Computed values

RuAsP (P2/m) / r2SCAN / formation energy: -0.53 eV atom⁻¹
Zr2Nb3Al (R-3m) / PBEsol / formation energy: -0.13 eV atom⁻¹
Lu₃GaO₆ (Cmc2₁) / r2SCAN / formation energy: -3.42 eV atom⁻¹
Cs₂HF (Fm3̄m) / r2SCAN / formation energy: -1.50 eV atom⁻¹
Th₂SiAs₃ (P4̄m2) / r2SCAN / formation energy: -1.02 eV atom⁻¹
Sc3CBi (Pm-3m) / r2SCAN / formation energy: -0.75 eV atom⁻¹
CoNbTe2 (Cmce) / r2SCAN+rVV10 / formation energy: -0.37 eV atom⁻¹
La₂YNb₃O₁₂ (C2/c) / r2SCAN / formation energy: -3.43 eV atom⁻¹
Tl₂HgI₄ (I4̄) / PBE / formation energy: -0.48 eV atom⁻¹
Lu₂PI (R3̄m) / r2SCAN / formation energy: -1.31 eV atom⁻¹
MgSeI₆ (P312) / optB86b-vdW / formation energy: -0.37 eV atom⁻¹
LiTiPd₂ (P4/mmm) / r2SCAN / formation energy: -0.54 eV atom⁻¹
CsAgMgTe₂ (P2₁/c) / r2SCAN+rVV10 / formation energy: -0.89 eV atom⁻¹
Hg₂BrF (I4mm) / r2SCAN+rVV10 / formation energy: -0.84 eV atom⁻¹
SrPtIn (Pnma) / r2SCAN / formation energy: -0.88 eV atom⁻¹
ScZr₃S₆ (C2/m) / r2SCAN / formation energy: -1.94 eV atom⁻¹